Formula	Space group	Case	Method	Remark	Result
K2Li2SeTe	P4mm	+2.4% uniaxial strain along [110], other dimensions held	LDA	without LO-TO splitting	highest Γ-point phonon frequency 353 cm⁻¹
TiNiB4	Cmmm	-	PBEsol	-	density of states N(E) averaged over approximately EF ± 0.4 eV 0.312 states/eV per atom; Voigt–Reuss–Hill shear modulus 121.4 GPa; isotropic Young's modulus in the Voigt–Reuss–Hill (VRH) scheme 314.1 GPa; Poisson's ratio νH in the Hill approximation 0.293; isotropic aggregate VP 8.991 km s⁻¹; speed of sound (shear waves, polycrystal) 4.861 km s⁻¹
B3As2Sb	P3m1	-0.75% biaxial strain in the (10-10) plane	HSE06	-	calculated VBM–CBM gap 1.23 eV
Cd2MgSeTe2	Imm2	-	PBEsol	-	lowest optical phonon frequency at Γ (imaginary shown as negative) 33.88 cm⁻¹
Cd6S5Se	C2/m	-	HISS	-	calculated lowest direct bandgap 1.355 eV
YIn2Cu3O6	C2/m	-	SOGGA	doubtful: it includes the strain energy of another functional's geometry	energy relative to the composition-weighted average of YCuO2 and InCuO2 in their R-3m forms 22.62 meV/atom
ScFeIn	I4mm	-	PBEsol	-	unit-cell parameter a 3.282 Å; lattice constant c 9.559 Å; density 6.954 g/cm3; mean NN distance 2.715 Å; average distance between Fe and its 14 nearest neighbours 2.974 Å
YAlN2	P3m1	-	PBEsol	-	conduction-band effective mass 0.25 m_0